DFT results

At the r2SCAN on r2SCAN+rVV10 geometries level, one Xe atom in SiO2 glass (at one cell's bottleneck, in a ring of 7 Si and 7 O atoms, centred 2.07 Å from the nearest atom of the undisturbed glass, closest contact Xe to O 2.79 Å) (remark: not checked against measurements; a learned potential made the glass) shows a permeation barrier (highest point on the lowest-barrier path through the glass, relative to the free gas) of 3.14 eV and an overall diffusion barrier along the optimal minimum-energy path (MEP) through the glass, referenced to the lowest-energy site of 2.94 eV.